Calculated properties

With ωB97M-V//ωB97X-D3(BJ), we obtain for the product complex of the gas-phase ligand exchange Cu(acac)2 + AlI3 → Cu(acac)I + Al(acac)I2 (doublet; acac: acetylacetonate) (remark: not checked against measurements) a ΔH(298 K) relative to separated reactants of -191.6 kJ/mol.
Calculations on adsorbed triethylgallium on an adsorbate-free Ni(111) surface (coverage 1.20 per nm², reacted: split into GaC2H5 (on Ni) and 2 × C2H5 (on Ni), 2 Ga-C bonds opened) with r2SCAN+rVV10 (remark: this method missed its lab check; other products may be lower) yield a reactive adsorption energy from the gas (negative if exothermic) of -2.89 eV.
Calculations on barium at the hafnium position adjacent to carbon at the oxygen position (Ba_Hf–C_O) in monoclinic hafnium dioxide (space group P21/c, monoclinic) (charge +1, spin 1/2, on the O site with 3 Hf at a mean 2.08 Å, about C1 symmetry, nucleus: Hf with 6 O at 2.07 to 2.22 Å and 1 C at 2.37 Å, 2.37 Å from the atom with the most spin) with HSE06 (remark: this charge is never the stable one) yield a Voronoi atomic spin population ρ of 0.014 electrons and an integrated d spin density inside the atomic PAW sphere of 0.015 electrons.
With PBEsol, we obtain for antipolar o-HfO2 (Pbca) with 6.25% Gd cation substitution compensated by 1.56% vacancies on the O sublattice (clamped to the polar phase's (111) plane at -2% biaxial strain, in its own lowest orientation, one quasi-random Hf30Gd2O63 cell) (remark: not checked against measurements) a shortest pseudocubic lattice parameter of 4.998 angstrom, a bpc (apc ≤ bpc ≤ cpc) of 5.039 angstrom and a largest pseudocubic lattice parameter of 5.187 angstrom.
Calculations on Nb on Si's site in 4H-SiC (space group P63mc) (4H polytype, charge -1, spin 1, on the quasi-cubic site of Si, about C3v symmetry, nucleus: Si with 4 C at 1.88 to 1.90 Å, 4.52 Å from the atom with the most spin, mean of 3 alike) with DD-PBE0 on HSE06 geometries (remark: the isotropic part lacks core polarization) yield a ²⁹Si isotropic hf coupling (Axx + Ayy + Azz)/3 of -2.95 MHz and an A_dip(²⁹Si) (A∥ = A_iso + 2A_dip) of -0.12 MHz.
Calculations on a Zn atom (bonded to 4 O at 1.94 to 2.14 Å) in amorphous indium gallium zinc oxide with an atomic ratio of In:Ga:Zn = 1:3:2 (defect-free, quenched sample 8) with r2SCAN (remark: such values missed their lab check; a learned potential made the glass) yield a QCC C_Q for Zn-67 of 24.6 MHz and an asymmetry parameter of the nuclear quadrupole interaction of 0.62.
Calculations on a Zn atom (bonded to 5 O; 3.50 Å from the defect) at interstitial H (charge -1; as H on metal; nearest metals Ga at 1.7 Å, Zn at 1.7 Å, Ga at 2.4 Å, In at 2.9 Å and In at 2.9 Å) in amorphous indium gallium zinc oxide with an atomic ratio of In:Ga:Zn = 3:2:1 with LAK on r2SCAN geometries (remark: such values missed their lab check; a learned potential made the glass; usually not the lowest form at this charge) yield a QCC C_Q for Zn-67 of 4.7 MHz.
Calculations on Al bearing 3 N(CH3)2 ligands, adsorbed on the mixed Al–Ru-terminated (110) facet of RuAl with r2SCAN+rVV10//rev-vdW-DF2 (remark: the same calculation in rev-vdW-DF2 missed its lab check; the slab's lower magnetic state isn't used) yield an adsorption energy ΔE_ads (exothermic negative) of -3.32 eV and a formation energy w.r.t. Al(s) + CH4(g) + NH3(g) + H2(g) of 2.41 eV.
With rev-vdW-DF2, we obtain for the Si/Ti-terminated (131) surface of C54-type TiSi2 containing one Ta-on-Ti point defect 4.6 Å deep (axes a < b < c) (remark: this method missed its lab check on pure metals) an energy to replace one titanium atom with tantalum using the elemental solids as reservoirs of 0.23 eV.
Calculations on a near-interface S vacancy complexed with 2 F atoms at a-HfO2/monolayer WS2 (1.5 Å into the monolayer WS2 from interface 1) with TASK (remark: one site in one model; one charge is only metastable; includes a wider rearrangement of the stack; the same calculation in HSE06 missed its lab check) yield an E(+1/0) − Ev, 1L-WS2 of -0.33 eV and an E(-1/-2) − Ev, 1L-WS2 of 1.96 eV.
With optB88-vdW//rev-vdW-DF2, we obtain for the reaction SiH3Cl* → SiH2Cl* + H* on Si-terminated TaSi2(10-12) precovered with 3.9 N(CH3)2 per nm² (1.53 nm² cell) (remark: the same calculation in rev-vdW-DF2 missed its lab check on clean surfaces' barriers; the surface itself rearranges; the layer rearranges into a higher form than its reference, and a lower one may exist; the saddle has no imaginary mode on a rigid slab) a reverse activation barrier from the separately adsorbed products of 0.64 eV.
Calculations on an In atom (bonded to 6 O; 2.52 Å from the defect) at interstitial H (charge -1; as a hydroxyl; nearest metals In at 2.5 Å, Ga at 2.7 Å, In at 2.8 Å, In at 2.8 Å and In at 3.1 Å) in amorphous InGaO_x (In/Ga = 3/1) with r2SCAN (remark: not checked against measurements; a learned potential made the glass; metals trap two of the electrons, and in HSE06 such forms are almost never as stable as charge +1; without the cell's charged background, about 0.2 eV higher per unit of positive charge; with the core hole its sign may differ) yield an In 1s XPS binding energy shift (initial-state approximation) referenced to the mean of all In sites in the defect-free film of -0.15 eV and an initial-state In 1s core-level binding energy shift relative to the same atom in the defect-free structure of -0.07 eV.